Simulation summary

GaN, $\mathrm{F_{N}}$-$\mathrm{P_{N}}$ associate, Cs-symmetric defect, net charge +2 / r2SCAN / mean distance from P to 4 Ga neighbours (for the defect's P, 72-site cell, one k-point): 2.202 Å / mean distance from F to 4 Ga neighbours (for the defect's F, 72-site cell, one k-point): 2.194 Å / net spin moment: 0 μB